HSE06+SOC gives tetragonal AgIn2AsTe2 in I-4m2 an undoped Seebeck coefficient α at 300 K (scattering rate ∝ DOS) of -577 μV K⁻¹, an undoped Seebeck coefficient α at 600 K (scattering rate ∝ DOS) of -285 μV K⁻¹ and an undoped Seebeck coefficient α at 900 K (scattering rate ∝ DOS) of -187 μV K⁻¹.